Calculated properties

Q: What does r2SCAN meta-GGA give for a (011)-oriented Sn3MgO7 surface in P-1?
A: The E_vac − E_VBM is 7.19 eV.

Task: estimate the r2SCAN+rVV10, harmonic result for ScK3Te3 in C2/m.
Answer: lowest zone-centre optical mode frequency calculated with r2SCAN (negative if imaginary) 30 cm-1, r2SCAN maximum zone-center phonon frequency without the nonanalytic correction 283 cm-1, min. cell-doubling phonon freq. (r2SCAN, imaginary as negative) 12 cm-1, r2SCAN most negative phonon frequency (0 if no imaginary modes) 0 cm-1, ω_max (r2SCAN) 290 cm-1 and average phonon frequency (r2SCAN) 106 cm-1

Task: estimate the HSE06 hybrid DFT result for Al2LiSiB3O10 in P-1.
Answer: calculated band gap 8.19 eV

Q: What does r2SCAN meta-GGA give for SmDyAl2O6 in Pmn21?
A: The bulk modulus B is 207 GPa.

Task: estimate the r2SCANh result for Cd15Be4InS20 in P1.
Answer: calculated Eg^SOC 0.68 eV, density 4.53 g/cm^3 and ΔE vs. competing phases 52 meV/atom

Q: What does r2SCAN meta-GGA give for BaBi2Se4 in Imma?
A: The bulk modulus B is 38 GPa.

Q: What does r2SCAN meta-GGA give for a (013)-oriented NaCsSiAs2 surface in Fddd?
A: The γ_surf is 0.27 J/m2.

Q: What does r2SCAN meta-GGA give for WCrSr2O8 in I-4?
A: The net magnetization is 0.00 μ_B/atom.

Q: What does r2SCAN meta-GGA give for a neutral vacant S site in SnSr3SeS3 in R3m (in the sulfur-rich limit)?
A: The formation energy is 3.87 eV.

Experiment gives WFeO4 (P2/c) a formation enthalpy of -276 kcal/mol, or -1.99 eV/atom (298 K).
Q: What does r2SCAN+U give for WFeO4 in P-1?
A: The formation energy per atom is -2.04 eV per atom.

Task: estimate the r2SCAN meta-GGA result for Hf6Ge5 in Ibam.
Answer: elastic shear modulus 83 GPa and Young's modulus (Y) 207 GPa

Q: What does r2SCAN meta-GGA give for Ti24Au9N16 in Cm?
A: The density is 8.70 g/cm^3, the ΔE vs. competing phases is 34 meV/atom, the cohesive energy Ec is 5.92 eV per atom and the N(EF) is 0.56 per eV per atom.